DFT results

We ran DFT-PBEsol on a substitutional titanium impurity at the Σ5 (210)[001] symmetric tilt grain boundary in face-centered cubic copper (GB doped with 1 Ti per 0.14 nm², tension along z (GB normal) at 0 K, ε$_{xx}$ = ε$_{yy}$ = 0, 30-site bicrystal, min. width 3.6 Å, inter-GB distance 12 Å, ε$_{zz}$ referred to the undoped bicrystal length, σ$_{zz}$ > 0 for tension) and found that its normal stress at 18% strain is 18.8 GPa, its normal stress at 18.75% strain is 18.9 GPa and its normal stress at 19.5% strain is 18.7 GPa.